Relaxed structures from a DFT study of Ti on Ge's site in Ge4Se3S (P-1)

They can include metastable forms and reference structures, such as a clean host or a free molecule. Learned potentials proposed many of the starting structures, and made any amorphous part.

A periodic cell (Ge71S18Se54Ti, atomic moments summing to 1.5 μB), relaxed in r2SCAN+rVV10:
144
Lattice="7.2487 8.5952 -10.8559 7.1351 8.7137 10.8612 10.3895 -8.62 10.8881" pbc="T T T"
S 5.509 6.343 -7.047
Se 7.875 9.245 -6.898
Ge 7.89 6.654 -6.663
Ge 7.544 4.618 -4.103
Ge 10.032 7.589 -4.134
Se 9.067 10.843 -3.982
Se 4.191 4.98 -3.858
Se 10.074 5.035 -3.851
S 12.418 7.968 -3.801
Se 9.465 7.964 -1.68
Se 11.9 10.854 -1.652
Se 4.713 2.149 -1.63
Se 10.586 2.16 -1.633
Se 7.11 5.081 -1.62
Se 12.989 5.075 -1.621
Ge 6.921 7.649 -1.558
Ge 9.355 10.499 -1.479
Ge 2.187 1.834 -1.425
Ge 8.055 1.832 -1.416
Ge 13.926 1.833 -1.419
Ge 4.613 4.689 -1.359
Ge 10.478 4.696 -1.358
Ge 12.856 7.621 -1.438
Ge 11.769 13.388 -1.446
Ge 14.31 3.954 1.347
Ge 10.852 6.824 1.341
Ge 6.052 1.049 1.363
Ge 11.976 1.046 1.386
Ge 8.483 3.912 1.417
Ge 16.746 6.764 1.394
Ge 13.296 9.683 1.421
Ge 15.66 12.594 1.353
Ge 17.821 1.038 1.466
Se 5.958 3.585 1.65
Se 11.806 3.581 1.64
Se 8.344 6.454 1.605
Se 14.218 6.479 1.618
Se 10.765 9.358 1.619
Se 13.148 12.223 1.613
Se 3.55 0.673 1.68
Se 9.479 0.659 1.663
Se 15.34 0.668 1.748
Se 16.677 9.3 1.665
Se 15.572 15.124 1.694
Se 17.715 3.539 1.826
S 14.688 3.624 3.741
S 4.163 -2.24 3.807
S 10.046 -2.242 3.815
S 3.078 3.567 3.806
S 8.922 3.556 3.79
Se 5.388 6.505 3.826
Se 11.256 6.495 3.844
S 7.847 9.33 3.763
S 13.734 9.325 3.794
Se 10.169 12.249 3.821
Se 16.076 12.221 3.846
Se 6.495 0.706 3.856
Se 12.413 0.706 3.91
Se 17.138 6.424 3.921
Ge 6.544 -1.852 4.137
Ge 9.007 1.135 4.145
Ge 11.299 3.944 4.135
Ge 5.46 3.957 4.136
Ge 7.911 6.909 4.095
Ge 13.781 6.903 4.118
Ge 10.226 9.7 4.106
Ge 16.121 9.677 4.144
Ge 12.695 12.627 4.11
Ge 12.433 -1.883 4.165
Ge 3.182 1.155 4.191
Ge 14.873 1.257 4.169
Ge 17.022 3.897 4.261
Ti 17.009 1.632 6.202
Ge 6.191 -3.982 6.745
Ge 14.582 -1.09 6.694
Ge 8.672 -1.014 6.732
Ge 5.121 1.806 6.731
Ge 11.009 1.78 6.705
Ge 19.393 4.744 6.7
Ge 7.584 4.766 6.744
Ge 12.38 10.518 6.741
Ge 18.257 10.526 6.744
Ge 12.065 -4.01 6.78
Ge 13.424 4.795 6.753
Ge 9.908 7.566 6.757
Ge 15.756 7.617 6.77
Se 8.716 -3.573 7.014
S 16.928 -0.764 6.961
Se 7.644 2.216 7.026
Se 13.524 2.231 6.987
S 15.799 5.199 7.044
Se 12.434 7.964 7.024
Se 18.3 7.981 7.024
S 11.055 -0.649 7.06
S 9.968 5.141 7.07
S 21.763 5.156 7.077
S 14.757 10.897 7.077
S 20.645 10.903 7.076
Se 16.475 2.213 8.791
Se 8.145 -0.67 9.217
Se 14.043 -0.692 9.18
Se 10.583 2.231 9.203
Se 7.053 5.113 9.228
Se 12.93 5.098 9.241
Se 18.825 5.078 9.182
Se 9.215 -6.436 9.269
Se 11.624 -3.533 9.264
Se 9.468 8.009 9.25
Se 15.344 8.004 9.269
Se 21.218 8.007 9.271
Ge 11.514 -0.98 9.424
Ge 14.067 1.85 9.449
Ge 16.304 4.666 9.367
Ge 10.407 4.763 9.436
Ge 9.114 -3.892 9.51
Ge 8.075 1.865 9.509
Ge 6.959 7.647 9.506
Ge 12.834 7.632 9.527
Ge 18.704 7.606 9.512
Ge 15.367 -1.795 12.208
Ge 14.301 3.98 12.206
Ge 20.16 3.974 12.208
Ge 12.989 -4.716 12.342
Ge 11.954 1.052 12.3
Ge 17.817 1.063 12.275
Ge 16.746 6.832 12.309
Ge 22.614 6.825 12.346
Ge 10.848 6.853 12.312
Se 12.851 -2.176 12.509
Se 15.285 0.748 12.475
Se 11.791 3.596 12.48
Se 17.649 3.604 12.462
Se 14.214 6.52 12.516
Se 20.088 6.514 12.533
S 12.384 0.701 14.669
Se 14.704 3.64 14.706
Ge 12.442 -1.732 15.008
Ge 14.769 1.086 14.977
Ge 11.355 4.042 14.971
Ge 17.231 4.04 14.968
Ge 14.425 -1.023 17.638
Ge 16.879 1.926 17.638
Se 16.947 -0.623 17.899
S 19.26 2.284 17.957

A periodic cell (Ge71S18Se54Ti, charge -2, atomic moments summing to 1.4 μB), relaxed in r2SCAN+rVV10:
144
Lattice="7.2487 8.5952 -10.8559 7.1351 8.7137 10.8612 10.3895 -8.62 10.8881" pbc="T T T"
S 5.555 6.334 -7.017
Se 8.014 9.147 -6.914
Ge 7.972 6.576 -6.703
Ge 7.531 4.632 -4.098
Ge 13.432 4.632 -4.087
Ge 10.028 7.615 -4.111
S 6.57 7.792 -3.952
Se 9.148 10.845 -3.965
Se 10.065 5.049 -3.839
S 12.415 7.994 -3.782
Se 9.456 7.985 -1.662
Se 4.693 2.171 -1.625
Se 10.58 2.175 -1.631
Se 7.101 5.088 -1.611
Se 12.981 5.093 -1.607
Ge 6.909 7.664 -1.572
Se 11.893 10.879 -1.631
Ge 9.352 10.538 -1.454
Ge 13.91 1.849 -1.386
Ge 2.166 1.861 -1.407
Ge 8.043 1.852 -1.411
Ge 4.597 4.717 -1.364
Ge 12.85 7.642 -1.421
Ge 11.759 13.415 -1.445
Ge 10.469 4.71 -1.345
Ge 6.11 1.038 1.369
Ge 8.514 3.895 1.448
Ge 10.874 6.819 1.379
Ge 16.777 6.806 1.447
Ge 13.316 9.68 1.446
Ge 15.676 12.575 1.36
Ge 11.948 1.017 1.458
Ge 17.857 1.034 1.465
Ge 14.355 3.929 1.472
Se 9.406 0.68 1.598
Se 11.828 3.581 1.647
Se 8.357 6.443 1.627
Se 14.237 6.475 1.617
Se 10.778 9.364 1.646
Se 16.655 9.367 1.589
Se 13.159 12.224 1.625
Se 3.588 0.687 1.665
Se 5.981 3.58 1.662
Se 15.569 15.112 1.652
Se 15.403 0.726 1.909
Se 17.695 3.494 1.972
S 4.138 -2.219 3.792
S 9.962 -2.24 3.8
Se 6.523 0.692 3.849
S 3.118 3.532 3.846
S 8.961 3.527 3.804
Se 5.396 6.497 3.846
S 7.846 9.338 3.764
S 13.775 9.311 3.804
Se 10.169 12.258 3.839
Se 12.25 0.733 3.915
S 14.627 3.697 3.869
Se 11.28 6.49 3.87
Se 17.1 6.589 3.916
Se 16.074 12.218 3.851
Ge 6.53 -1.846 4.13
Ge 9.101 1.087 4.106
Ge 5.486 3.94 4.145
Ge 11.344 3.922 4.131
Ge 7.914 6.909 4.101
Ge 13.827 6.884 4.107
Ge 16.189 9.603 4.089
Ge 10.227 9.713 4.118
Ge 12.706 12.627 4.117
Ge 12.335 -1.748 4.191
Ge 3.272 1.086 4.169
Ge 19.561 6.941 4.178
Ge 15.174 1.408 4.373
Ge 16.952 3.561 4.428
Ti 17.169 1.523 6.111
Ge 14.59 -1.053 6.636
Ge 8.661 -0.993 6.745
Ge 5.098 1.836 6.737
Ge 10.95 1.827 6.726
Ge 19.383 4.74 6.65
Ge 12.049 -3.98 6.792
Ge 7.575 4.781 6.754
Ge 13.396 4.808 6.758
Ge 9.899 7.583 6.767
Ge 15.748 7.617 6.758
Ge 21.657 7.59 6.798
Ge 12.376 10.54 6.751
Ge 18.255 10.542 6.755
Se 8.705 -3.554 7.038
Se 14.559 -3.63 7.026
Se 7.63 2.236 7.041
Se 13.433 2.252 7.011
Se 12.421 7.986 7.038
Se 18.295 7.997 7.041
S 11.033 -0.616 7.077
S 9.96 5.162 7.087
S 15.774 5.218 7.058
S 21.777 5.183 7.081
S 14.752 10.906 7.086
S 20.641 10.922 7.101
Se 16.484 2.188 8.695
Se 8.132 -0.65 9.223
Se 14.042 -0.673 9.155
Se 10.54 2.257 9.228
Se 7.047 5.141 9.233
Se 18.814 5.079 9.158
Se 9.205 -6.42 9.292
Se 11.609 -3.517 9.289
Ge 16.303 4.628 9.348
Se 12.904 5.121 9.254
Se 9.453 8.037 9.26
Se 15.334 8.024 9.257
Se 21.211 8.024 9.301
Ge 11.52 -0.959 9.437
Ge 14.087 1.861 9.43
Ge 9.1 -3.869 9.545
Ge 8.038 1.895 9.529
Ge 10.386 4.788 9.455
Ge 18.696 7.601 9.532
Ge 6.944 7.679 9.518
Ge 12.828 7.652 9.539
Ge 15.348 -1.808 12.237
Ge 14.296 3.977 12.211
Ge 20.171 4.026 12.233
Ge 11.935 1.094 12.281
Ge 17.822 1.063 12.279
Ge 10.848 6.864 12.292
Ge 16.703 6.851 12.292
Ge 12.947 -4.716 12.415
Ge 22.607 6.909 12.411
Se 12.84 -2.169 12.55
Se 15.288 0.744 12.481
Se 11.785 3.635 12.474
Se 17.654 3.609 12.462
Se 14.178 6.514 12.505
Se 20.078 6.564 12.574
S 12.368 0.778 14.654
Se 14.695 3.643 14.72
Ge 14.747 1.096 14.97
Ge 11.331 4.057 14.967
Ge 17.213 4.063 14.959
Ge 16.865 1.951 17.663
Se 16.936 -0.597 17.906
S 19.244 2.307 17.97

A periodic cell (Ge71S18Se54Ti, charge -1, atomic moments summing to 2.1 μB), relaxed in r2SCAN+rVV10:
144
Lattice="7.2487 8.5952 -10.8559 7.1351 8.7137 10.8612 10.3895 -8.62 10.8881" pbc="T T T"
S 5.517 6.34 -7.058
Se 7.924 9.213 -6.934
Ge 7.907 6.637 -6.687
Ge 7.527 4.628 -4.119
Ge 10.01 7.604 -4.133
Se 9.088 10.833 -3.978
Se 4.178 4.983 -3.876
Se 10.056 5.042 -3.861
S 12.397 7.98 -3.809
Se 9.447 7.974 -1.681
Se 4.696 2.156 -1.636
Se 10.572 2.163 -1.644
Se 7.095 5.09 -1.635
Se 12.972 5.08 -1.634
Ge 6.902 7.667 -1.588
Se 11.878 10.858 -1.647
Ge 9.335 10.521 -1.469
Ge 11.76 13.39 -1.451
Ge 2.167 1.839 -1.435
Ge 8.04 1.84 -1.428
Ge 13.917 1.829 -1.419
Ge 4.6 4.701 -1.377
Ge 10.461 4.7 -1.369
Ge 12.84 7.627 -1.448
Ge 6.069 1.04 1.347
Ge 10.839 6.823 1.337
Ge 15.652 12.575 1.343
Ge 11.98 1.035 1.401
Ge 17.821 1.016 1.438
Ge 8.474 3.905 1.41
Ge 14.302 3.944 1.36
Ge 16.74 6.744 1.408
Ge 13.28 9.681 1.415
Se 9.473 0.659 1.647
Se 5.948 3.578 1.637
Se 11.795 3.579 1.629
Se 8.331 6.448 1.599
Se 14.207 6.475 1.607
Se 10.748 9.359 1.621
Se 13.138 12.222 1.606
Se 3.567 0.663 1.659
Se 16.658 9.285 1.65
Se 15.569 15.106 1.669
Se 15.353 0.684 1.807
Se 17.696 3.506 1.843
S 4.148 -2.245 3.791
S 10.028 -2.243 3.803
Se 6.5 0.696 3.839
S 3.076 3.545 3.801
S 8.919 3.547 3.781
S 14.652 3.649 3.753
Se 5.374 6.495 3.812
Se 11.245 6.489 3.837
S 7.833 9.326 3.751
S 13.723 9.317 3.787
Se 16.065 12.206 3.837
Se 10.16 12.25 3.812
Se 12.404 0.717 3.908
Se 17.12 6.397 3.922
Ge 6.534 -1.86 4.12
Ge 9.018 1.124 4.131
Ge 5.448 3.944 4.123
Ge 11.299 3.936 4.123
Ge 7.894 6.904 4.087
Ge 13.774 6.893 4.107
Ge 10.212 9.703 4.104
Ge 16.114 9.653 4.128
Ge 12.69 12.63 4.103
Ge 12.417 -1.844 4.159
Ge 3.209 1.121 4.167
Ge 19.651 6.848 4.15
Ge 14.939 1.307 4.263
Ge 16.982 3.798 4.29
Ti 17.071 1.6 6.047
Ge 6.181 -3.985 6.736
Ge 14.588 -1.07 6.667
Ge 8.659 -1.015 6.728
Ge 5.08 1.816 6.72
Ge 10.94 1.808 6.727
Ge 19.379 4.722 6.688
Ge 7.569 4.763 6.734
Ge 9.889 7.565 6.747
Ge 12.363 10.525 6.736
Ge 18.243 10.521 6.737
Ge 12.055 -4.008 6.765
Ge 13.392 4.799 6.75
Ge 15.733 7.613 6.761
S 16.94 -0.778 6.921
Se 8.703 -3.575 7.012
Se 7.614 2.217 7.018
Se 13.432 2.239 6.993
S 15.771 5.207 7.043
Se 12.414 7.969 7.015
Se 18.283 7.976 7.019
S 11.034 -0.633 7.056
S 9.956 5.141 7.065
S 21.759 5.154 7.071
S 14.74 10.902 7.068
S 20.63 10.902 7.072
Se 16.456 2.199 8.698
Se 8.125 -0.667 9.209
Se 14.038 -0.685 9.158
Se 10.529 2.24 9.224
Se 7.046 5.113 9.219
Se 12.905 5.108 9.238
Se 18.808 5.068 9.171
Se 9.452 8.014 9.242
Se 9.206 -6.444 9.254
Se 11.615 -3.536 9.253
Ge 16.285 4.629 9.35
Se 15.327 8.01 9.259
Se 21.204 8.005 9.267
Ge 11.51 -0.979 9.411
Ge 14.068 1.862 9.427
Ge 10.381 4.774 9.435
Ge 9.106 -3.899 9.512
Ge 8.028 1.873 9.507
Ge 6.944 7.65 9.501
Ge 12.819 7.643 9.518
Ge 18.688 7.596 9.506
Ge 15.342 -1.805 12.195
Ge 14.29 3.966 12.194
Ge 20.155 3.983 12.196
Ge 12.963 -4.732 12.343
Ge 11.934 1.041 12.291
Ge 17.799 1.057 12.259
Ge 10.846 6.841 12.294
Ge 16.733 6.833 12.297
Ge 22.602 6.859 12.345
Se 17.642 3.601 12.449
Se 12.831 -2.188 12.504
Se 15.266 0.741 12.467
Se 11.778 3.586 12.474
Se 14.202 6.509 12.501
Se 20.076 6.525 12.53
S 12.363 0.693 14.659
Se 14.691 3.633 14.7
Ge 14.749 1.076 14.967
Ge 11.339 4.036 14.962
Ge 17.222 4.041 14.956
Ge 14.411 -1.033 17.63
Ge 16.865 1.922 17.622
Se 16.934 -0.626 17.887
S 19.247 2.283 17.943

A periodic cell (Ge71S18Se54Ti, charge +2), relaxed in r2SCAN+rVV10:
144
Lattice="7.2487 8.5952 -10.8559 7.1351 8.7137 10.8612 10.3895 -8.62 10.8881" pbc="T T T"
S 5.521 6.411 -7.057
Se 7.854 9.312 -7.038
Ge 7.902 6.775 -6.739
Ge 7.577 4.648 -4.161
Ge 10.035 7.606 -4.189
Se 10.093 5.067 -3.845
S 12.417 7.962 -3.813
Se 7.113 5.177 -1.683
Se 9.419 8.035 -1.709
Se 11.854 10.854 -1.71
Se 4.741 2.195 -1.636
Se 10.612 2.198 -1.633
Se 12.997 5.094 -1.613
Ge 6.911 7.717 -1.508
Ge 2.216 1.845 -1.42
Ge 8.11 1.8 -1.443
Ge 13.97 1.857 -1.402
Ge 4.622 4.733 -1.351
Ge 12.828 7.633 -1.425
Ge 9.349 10.546 -1.422
Ge 11.79 13.39 -1.437
Ge 10.49 4.734 -1.33
Ge 17.867 1.014 1.348
Ge 10.848 6.845 1.34
Ge 6.087 1.061 1.353
Ge 11.969 1.055 1.377
Ge 8.495 3.932 1.423
Ge 14.357 3.934 1.37
Ge 16.746 6.803 1.396
Ge 13.276 9.707 1.411
Ge 15.668 12.568 1.372
Se 3.583 0.68 1.634
Se 9.461 0.667 1.648
Se 15.343 0.669 1.62
Se 5.975 3.597 1.641
Se 11.839 3.593 1.618
Se 17.752 3.556 1.635
Se 8.343 6.474 1.628
Se 14.227 6.475 1.607
Se 10.755 9.377 1.627
Se 13.147 12.243 1.628
Se 15.589 15.098 1.649
Se 16.673 9.323 1.722
S 14.807 3.553 3.74
S 4.143 -2.205 3.83
S 10.041 -2.201 3.841
S 3.049 3.562 3.809
S 8.958 3.56 3.794
Se 11.267 6.493 3.841
S 13.71 9.322 3.789
Se 6.494 0.726 3.869
Se 12.396 0.724 3.888
Se 17.157 6.419 3.908
Se 5.399 6.485 3.875
S 7.879 9.322 3.878
Se 16.056 12.232 3.895
Se 10.196 12.271 3.872
Ge 3.114 1.142 4.108
Ge 9.014 1.149 4.124
Ge 14.921 1.136 4.068
Ge 5.443 3.936 4.134
Ge 11.348 3.943 4.102
Ge 17.195 3.865 4.082
Ge 7.935 6.884 4.139
Ge 13.785 6.886 4.09
Ge 10.275 9.71 4.137
Ge 12.715 12.693 4.127
Ge 6.534 -1.831 4.159
Ge 12.436 -1.842 4.156
Ge 16.057 9.696 4.18
Ge 18.59 12.675 4.168
Ge 15.981 7.622 6.565
Ge 6.197 -3.946 6.75
Ge 8.61 -1.042 6.741
Ge 10.956 1.678 6.697
Ge 5.147 1.778 6.659
Ge 13.617 4.663 6.749
Ge 7.62 4.769 6.724
Ge 9.933 7.581 6.746
Ge 12.391 10.552 6.745
Ge 18.299 10.609 6.741
Ge 12.082 -3.99 6.765
Ge 14.383 -0.963 6.806
Ge 19.303 4.907 6.806
Se 8.714 -3.569 7.041
Se 14.599 -3.51 7.042
Se 7.688 2.202 7.005
Se 18.976 2.364 7.023
S 10.006 5.144 7.05
Se 6.586 7.982 7.022
Se 12.46 7.99 6.996
Se 18.395 8.041 7.024
S 11.014 -0.67 7.088
S 16.681 -0.202 7.08
Se 13.759 2.122 7.076
S 16.049 4.739 7.095
S 21.7 5.145 7.091
S 14.782 10.937 7.063
S 20.663 10.947 7.085
Ti 16.443 2.217 7.215
Se 15.433 7.955 9.094
Se 9.239 -6.441 9.244
Se 8.114 -0.666 9.234
Se 10.618 2.211 9.196
Se 7.076 5.088 9.209
Se 13.012 5.075 9.193
Se 9.511 8.011 9.237
Se 11.63 -3.542 9.263
Se 13.933 -0.686 9.329
Se 18.843 5.195 9.324
Se 21.248 8.035 9.256
Ge 10.464 4.766 9.401
Ge 9.127 -3.923 9.545
Ge 11.401 -1.022 9.498
Ge 8.081 1.857 9.512
Ge 16.352 4.852 9.512
Ge 7 7.628 9.523
Ge 12.925 7.62 9.471
Ge 13.846 1.812 9.639
Se 16.43 2.239 9.592
Ge 18.744 7.737 9.576
Ge 13.035 -4.696 12.324
Ge 15.381 -1.777 12.272
Ge 14.295 3.994 12.29
Ge 20.168 3.985 12.268
Ge 10.867 6.844 12.313
Ge 16.73 6.837 12.346
Ge 22.613 6.83 12.32
Ge 11.941 1.087 12.36
Ge 17.837 1.055 12.425
Se 12.866 -2.151 12.539
Se 11.777 3.627 12.532
Se 14.203 6.529 12.529
Se 20.082 6.524 12.536
Se 15.296 0.746 12.603
Se 17.67 3.61 12.591
S 12.359 0.715 14.709
Se 14.689 3.666 14.777
Ge 12.447 -1.719 15.021
Ge 14.744 1.113 15.079
Ge 17.22 4.087 15.069
Ge 14.456 -1.021 17.617
Ge 16.923 1.916 17.619
S 19.304 2.304 17.958

A periodic cell (Ge71S18Se54Ti, atomic moments summing to 1.5 μB), relaxed in r2SCAN+rVV10:
144
Lattice="7.2487 8.5952 -10.8559 7.1351 8.7137 10.8612 10.3895 -8.62 10.8881" pbc="T T T"
S 5.515 6.349 -7.048
Se 7.899 9.268 -6.937
Ge 7.896 6.678 -6.682
Ge 7.549 4.607 -4.107
Ge 10.038 7.591 -4.13
Se 4.191 4.985 -3.863
Se 10.082 5.035 -3.852
Se 9.08 10.833 -3.947
S 12.421 7.977 -3.799
Se 9.477 7.965 -1.67
Se 4.709 2.157 -1.626
Se 10.585 2.163 -1.629
Se 7.12 5.073 -1.63
Se 12.997 5.071 -1.626
Ge 6.949 7.648 -1.558
Se 11.909 10.849 -1.632
Ge 2.188 1.827 -1.419
Ge 8.06 1.818 -1.419
Ge 13.923 1.832 -1.416
Ge 4.615 4.696 -1.359
Ge 10.482 4.699 -1.354
Ge 12.861 7.621 -1.436
Ge 9.366 10.511 -1.44
Ge 11.781 13.385 -1.434
Ge 10.847 6.829 1.34
Ge 6.054 1.05 1.351
Ge 11.98 1.045 1.389
Ge 17.805 1.028 1.427
Ge 8.484 3.91 1.418
Ge 14.313 3.954 1.359
Ge 16.738 6.777 1.384
Ge 13.291 9.693 1.417
Ge 15.651 12.595 1.352
Se 5.958 3.585 1.64
Se 11.812 3.584 1.634
Se 8.337 6.456 1.606
Se 14.21 6.484 1.623
Se 10.764 9.362 1.624
Se 13.139 12.237 1.627
Se 3.553 0.679 1.683
Se 9.476 0.664 1.658
Se 16.668 9.307 1.669
Se 15.571 15.127 1.679
Se 15.334 0.674 1.79
Se 17.719 3.539 1.772
S 4.163 -2.242 3.806
S 10.045 -2.24 3.808
Se 6.492 0.704 3.848
S 3.079 3.569 3.817
S 8.92 3.556 3.794
S 14.712 3.626 3.758
Se 5.384 6.507 3.827
Se 11.25 6.494 3.847
S 7.85 9.329 3.768
S 13.726 9.332 3.793
Se 10.168 12.252 3.829
Se 12.407 0.71 3.919
Se 17.139 6.421 3.91
Se 16.068 12.237 3.853
Ge 6.55 -1.853 4.129
Ge 9.007 1.136 4.146
Ge 11.302 3.945 4.131
Ge 5.464 3.96 4.132
Ge 7.911 6.91 4.099
Ge 13.776 6.911 4.126
Ge 10.232 9.702 4.112
Ge 16.109 9.691 4.148
Ge 12.696 12.633 4.125
Ge 12.434 -1.87 4.155
Ge 3.2 1.159 4.203
Ge 14.887 1.259 4.236
Ge 17.057 3.894 4.195
Ti 17.04 1.563 6.159
Ge 6.195 -3.984 6.739
Ge 14.563 -1.086 6.686
Ge 8.668 -1.019 6.735
Ge 5.109 1.814 6.736
Ge 10.956 1.797 6.736
Ge 19.399 4.731 6.713
Ge 7.586 4.763 6.743
Ge 9.908 7.558 6.75
Ge 15.761 7.593 6.744
Ge 12.373 10.52 6.745
Ge 18.251 10.524 6.747
Ge 12.062 -4.017 6.774
Ge 13.406 4.791 6.754
S 16.931 -0.762 6.945
Se 8.72 -3.576 7.015
Se 7.642 2.215 7.021
Se 13.459 2.236 6.995
S 15.802 5.174 7.027
Se 12.434 7.97 7.019
Se 18.303 7.978 7.019
S 11.048 -0.64 7.062
S 9.973 5.137 7.071
S 21.772 5.148 7.084
S 14.757 10.895 7.076
S 20.64 10.905 7.077
Se 16.463 2.192 8.75
Se 8.143 -0.666 9.223
Se 14.044 -0.689 9.174
Se 10.559 2.229 9.239
Se 7.062 5.114 9.234
Se 12.924 5.104 9.244
Se 18.824 5.082 9.193
Se 9.478 8.002 9.248
Se 15.351 7.988 9.244
Se 9.207 -6.435 9.274
Se 11.631 -3.541 9.261
Ge 16.31 4.637 9.35
Se 21.223 8.004 9.268
Ge 11.518 -0.984 9.421
Ge 14.056 1.852 9.446
Ge 10.401 4.768 9.445
Ge 9.116 -3.891 9.516
Ge 8.054 1.869 9.521
Ge 6.966 7.643 9.511
Ge 12.839 7.634 9.526
Ge 18.706 7.612 9.516
Ge 15.363 -1.795 12.206
Ge 14.297 3.974 12.204
Ge 20.165 3.975 12.206
Ge 13.005 -4.717 12.344
Ge 11.945 1.053 12.302
Ge 17.818 1.059 12.279
Ge 16.743 6.835 12.299
Ge 22.614 6.843 12.345
Ge 10.848 6.857 12.311
Se 12.85 -2.174 12.512
Se 15.285 0.744 12.473
Se 11.783 3.599 12.49
Se 17.65 3.602 12.461
Se 14.214 6.514 12.503
Se 20.09 6.516 12.524
S 12.378 0.694 14.672
Se 14.699 3.639 14.713
Ge 12.444 -1.732 15.015
Ge 14.767 1.085 14.976
Ge 11.353 4.045 14.98
Ge 17.231 4.045 14.969
Ge 14.428 -1.033 17.633
Ge 16.878 1.921 17.645
Se 16.951 -0.627 17.898
S 19.262 2.28 17.963

A periodic cell (Ge71S18Se54Ti, charge -1, atomic moments summing to 2 μB), relaxed in r2SCAN+rVV10:
144
Lattice="7.2487 8.5952 -10.8559 7.1351 8.7137 10.8612 10.3895 -8.62 10.8881" pbc="T T T"
S 5.515 6.339 -7.053
Se 7.93 9.211 -6.931
Ge 7.91 6.635 -6.691
Ge 7.527 4.626 -4.126
Ge 10.003 7.604 -4.13
Se 9.096 10.835 -3.98
Se 4.179 4.985 -3.878
Se 10.058 5.042 -3.867
S 12.394 7.983 -3.809
Se 9.445 7.974 -1.675
Se 4.694 2.151 -1.631
Se 10.574 2.165 -1.636
Se 7.098 5.088 -1.643
Se 12.976 5.075 -1.638
Ge 6.904 7.665 -1.588
Se 11.878 10.849 -1.641
Ge 9.329 10.518 -1.467
Ge 2.165 1.839 -1.433
Ge 8.042 1.844 -1.426
Ge 13.912 1.83 -1.415
Ge 4.601 4.697 -1.376
Ge 10.461 4.702 -1.371
Ge 12.837 7.625 -1.447
Ge 11.76 13.384 -1.45
Ge 6.066 1.043 1.344
Ge 10.838 6.825 1.337
Ge 15.653 12.568 1.338
Ge 11.984 1.038 1.403
Ge 17.82 1.019 1.441
Ge 8.478 3.905 1.414
Ge 14.303 3.947 1.358
Ge 16.743 6.749 1.407
Ge 13.285 9.682 1.41
Se 9.473 0.661 1.641
Se 5.95 3.578 1.627
Se 11.796 3.58 1.617
Se 8.328 6.452 1.602
Se 14.206 6.479 1.607
Se 16.66 9.29 1.645
Se 10.754 9.362 1.613
Se 13.135 12.226 1.618
Se 3.561 0.666 1.654
Se 15.564 15.099 1.662
Se 15.351 0.683 1.805
Se 17.697 3.508 1.832
S 4.152 -2.246 3.792
S 10.028 -2.24 3.805
Se 6.498 0.695 3.841
S 3.076 3.544 3.804
S 8.916 3.545 3.789
S 14.652 3.651 3.753
Se 5.372 6.498 3.816
Se 11.244 6.485 3.841
S 7.832 9.325 3.753
S 13.722 9.32 3.784
Se 10.156 12.248 3.818
Se 16.067 12.206 3.836
Se 12.397 0.714 3.916
Se 17.12 6.395 3.922
Ge 6.541 -1.862 4.119
Ge 9.02 1.121 4.13
Ge 5.453 3.943 4.118
Ge 11.3 3.932 4.118
Ge 7.896 6.904 4.092
Ge 13.773 6.895 4.107
Ge 10.214 9.699 4.1
Ge 16.115 9.654 4.126
Ge 12.687 12.633 4.112
Ge 12.422 -1.848 4.156
Ge 3.215 1.12 4.168
Ge 19.649 6.85 4.154
Ge 14.939 1.311 4.26
Ge 16.985 3.79 4.287
Ti 17.072 1.593 6.06
Ge 6.18 -3.985 6.731
Ge 14.582 -1.069 6.667
Ge 8.655 -1.014 6.732
Ge 5.082 1.82 6.722
Ge 10.934 1.813 6.733
Ge 19.377 4.726 6.693
Ge 7.562 4.763 6.736
Ge 9.891 7.564 6.745
Ge 12.361 10.53 6.739
Ge 18.24 10.521 6.741
Ge 12.054 -4.007 6.763
Ge 13.387 4.803 6.75
Ge 15.732 7.61 6.751
S 16.938 -0.785 6.922
Se 8.703 -3.575 7.008
Se 7.622 2.216 7.004
Se 13.434 2.241 6.991
S 15.772 5.205 7.038
Se 12.417 7.976 7.014
Se 18.281 7.976 7.014
S 11.034 -0.63 7.051
S 9.951 5.141 7.062
S 21.759 5.156 7.07
S 14.741 10.903 7.068
S 20.629 10.903 7.073
Se 16.454 2.197 8.699
Se 8.121 -0.668 9.216
Se 14.042 -0.683 9.163
Se 10.538 2.234 9.238
Se 7.045 5.116 9.227
Se 12.904 5.106 9.244
Se 18.807 5.074 9.178
Se 9.456 8.009 9.241
Se 15.328 8.014 9.248
Se 9.198 -6.441 9.263
Se 11.618 -3.54 9.255
Ge 16.288 4.627 9.345
Se 21.209 8.002 9.264
Ge 11.515 -0.979 9.408
Ge 14.065 1.86 9.43
Ge 10.381 4.773 9.434
Ge 9.104 -3.897 9.512
Ge 8.03 1.872 9.502
Ge 12.817 7.641 9.52
Ge 18.689 7.601 9.506
Ge 6.944 7.651 9.506
Ge 15.343 -1.808 12.193
Ge 14.289 3.966 12.194
Ge 20.157 3.984 12.197
Ge 12.964 -4.73 12.345
Ge 11.936 1.039 12.293
Ge 17.801 1.055 12.26
Ge 10.841 6.84 12.295
Ge 16.733 6.833 12.296
Ge 22.604 6.858 12.347
Se 17.642 3.602 12.448
Se 12.828 -2.184 12.508
Se 15.268 0.737 12.457
Se 11.773 3.589 12.477
Se 14.2 6.51 12.492
Se 20.078 6.527 12.519
S 12.361 0.693 14.664
Se 14.69 3.631 14.706
Ge 14.75 1.075 14.962
Ge 11.344 4.035 14.968
Ge 17.22 4.045 14.957
Ge 14.408 -1.031 17.624
Ge 16.863 1.922 17.63
Se 16.932 -0.627 17.888
S 19.248 2.284 17.943
